Computed values

- InCd₂Sr (space group I4/mcm): r²SCAN density 6.30 g/cm3, formation energy with respect to competing phases 172 meV/atom, E_coh 1.83 eV/atom, D(EF) 0.61 per eV per atom
- LiNiAs (space group R-3m): r²SCAN density 5.28 g/cm3, formation energy with respect to competing phases 94 meV/atom, E_coh 3.52 eV/atom, D(EF) 0.42 per eV per atom
- LiCsO (space group Pnma): r²SCAN heat of formation -1.5 eV/atom
- Pa2MoOs3Al8 (space group Cmcm): r²SCAN average volume per atom 17 Å³ per atom
- SrF₂ (space group P6̄2m): r²SCAN (remark: without LO-TO splitting) highest optical phonon frequency at Γ 392 cm^-1; vs experiment: SrF2 (fluorite, Fm-3m): highest zone-centre phonon 383 cm⁻¹ (300 K)
- Ca₂BrF₂ (space group P4/nmm): HSE06+D3 calculated Eg 0.0 eV
- InPt₂As (space group P6̄m2): GGA-PBEsol electrical resistivity of a square nanowire 8 nm wide at 300 K 23.2 micro-ohm cm
- Pa2O2N (space group P-3m1): r²SCAN average volume per atom 14 Å³ per atom
- GaRhNbLi (space group F4̄3m): r2SCAN, of the electrons alone, at long wavelengths optical birefringence 0.000, RI 4.830
- TlCsC₄ (space group Immm): r2SCAN+rVV10 density 4.82 g/cm3, formation energy with respect to competing phases 58 meV/atom, E_coh 5.71 eV/atom, D(EF) 0.36 per eV per atom
- ordered Hg₀.₅Zn₀.₅S (space group Pmc2₁): r2SCAN+rVV10 average volume per atom 22 Å³ per atom
- Ba5Ac2Nb16O40 (space group P2/m): r²SCAN density 6.25 g/cm3, formation energy with respect to competing phases 41 meV/atom, E_coh 6.72 eV/atom, D(EF) 0.17 per eV per atom
- ThNF (space group R-3m), temperature: 300: Boltzmann equation in r2SCAN isotropic average of the lattice thermal conductivity at 300 K at the r2SCAN level 8.4 W/mK
- VNbCaO₆ (space group P1): HSE06 calculated Eg 4.1 eV
- K6CoSe4 (space group P63mc): r2SCAN+rVV10 maximum local moment m_max 2.42 μB, net magnetization 0.00 T, energy change from FM to the most stable non-FM ordering -2 meV per magnetic atom
- BiKRb₂Br₆ (space group Fm3̄m): r2SCAN+rVV10 average volume per atom 40 Å³ per atom